First-principles data

Calculations on interstitial Cl in diamond cubic Si [Fd-3m] (charge +1, atom: Si with 1 Cl at 2.14 Å and 3 Si at 2.31 to 2.37 Å, 2.1 Å from the defect) with HSE06 ΔSCF on r2SCAN geometries (remark: such values missed their lab check; one k-point can split like atoms by about 0.3 eV; the frozen core may make Si's shifts 10 to 20% too large) yield a core-level Si 2p binding-energy shift (relative to the perfect crystal) of 1.11 eV.
Calculations on an O vacancy (charge +1; the missing O was bonded to 2 In and 2 Zn; nearest metals In at 1.8 Å, In at 2.1 Å, Zn at 2.2 Å, Zn at 2.3 Å and Ga at 3.4 Å) in InGaZnO$_{4}$ (amorphous, low density, 5.24 g/cm³) with r2SCAN (remark: not checked against measurements; a learned potential made the glass; this form is never the stable one in HSE06) yield a standard deviation of the whole ESR pattern from In, Ga and H hyperfine splittings of 333.2 mT, a standard deviation of the whole ESR pattern from In, Ga and H hyperfine splittings (without the nucleus that adds most) of 18.9 mT and a participation ratio of the spin (as a share of a cell of about 170 atoms) of 0.045.
With r2SCAN+rVV10, we obtain for the etch step (*NH)3SiF + CH3F(g) → (*NH)2SiF2 + *NH(CH3) (CH3F breaking the Si-N back bond; NH in place of three of the site's O neighbours) on OH-covered SiO$_{2}$ (101) surface (α-cristobalite model) with 4.9 (Si-O)3Si-OH groups per nm² (1.63 nm² surface cell) a zero-point correction to the activation barrier (from the adsorbed state) of -0.02 eV, a zero-point correction to the transition-state energy (relative to the separated reactants) of 0.01 eV, a zero-point correction to the adsorption energy before reaction of 0.04 eV and a zero-point correction to the reaction energy (from the separated reactants to the product) of 0.12 eV.
With rev-vdW-DF2, we obtain for Pt(cyclo[C(CH2)CHCHCHCH]) adsorbed on Si-terminated PtSi(011) (axes b < a < c) (remark: this method missed its lab check) a formation energy (against Pt(s), CH4(g) and H2(g)) of 5.04 eV.
With ωB97M-V//ωB97X-D3(BJ), we obtain for electron-impact dissociative attachment of MoOF$_{2}$ gas forming MoOF and F⁻ (remark: not checked against measurements) a thermochemical threshold energy at 0 K of 2.25 eV.
With DD-RSH-CAM, we obtain for a W substitutional on Zn in cubic ZnSe a highest stable charge of 2 e.
Calculations on an ordered monolayer of the phosphonic acid C18H39O3P (R-PO(OH)2 → RPO3* + H2, R = octadecyl) on clean copper (111) surface (coverage 5.21 molecules nm⁻², 2 per surface cell) with rev-vdW-DF2 (remark: this kind of calculation missed its lab check; such tilts were far too large; includes a rearrangement of the surface) yield a mean tilt of the tails from the surface normal of 25.5 degrees.
With r2SCAN+SOC + Boltzmann transport with a constant mean free path, we obtain for PtBi2 [P31m] (r2SCAN structure) (remark: the same calculation in r2SCAN missed its lab check; without dispersion, so weakly bound layers or chains may lie too far apart) an ordinary weak-field Hall coefficient at 295 K (negative if electron-like) (field along a) of 4.42 ×10⁻¹⁰ m³/C, an ordinary weak-field Hall coefficient at 295 K (negative if electron-like) (field along c) of 20.5 ×10⁻¹⁰ m³/C and an ordinary weak-field Hall coefficient at 295 K (negative if electron-like) (averaged over directions) of 9.77 ×10⁻¹⁰ m³/C.